Simulation summary

Compound, System, Method, Bader charge of Zn (mean over 2 atoms 1.9 Å from the defect's centre) [e], Bader charge of Zn (mean over 2 atoms 3.1 Å from the defect's centre) [e], Bader charge of S (mean over 6 atoms 3.6 Å from the defect's centre) [e], Bader charge of S (one atom 3.9 Å from the defect's centre) [e], Bader charge of S (mean over 4 atoms 4.1 Å from the defect's centre) [e]
zinc-blende ZnS, "complex of a S vacancy and a H interstitial defect, q = +1", DFT-r2SCAN, 0.91, 0.91, -0.94, -0.93, -0.93